Within HSE06 on r2SCAN geometries, an O atom (bonded to 1 In and 2 Ga; 3.16 Å from the defect) at interstitial H (charge -1; as a hydroxyl; nearest metals Zn at 2.3 Å, Zn at 2.4 Å, Ga at 2.6 Å, Zn at 2.8 Å and Ga at 3.1 Å) in amorphous phase of In-Ga-Zn-O with 1:2:1 cation stoichiometry (remark: such values missed their lab check; a learned potential made the glass; metals trap two of the electrons, and in HSE06 such forms are almost never as stable as charge +1) is found to have a ¹⁷O quadrupole coupling C_Q (eQV_zz/h) of 4.70 MHz.